Simulation summary

At the HSE06 level, bismuth indate [#8] shows an average In-site bond length (5 nearest neighbors) of 2.119 Å.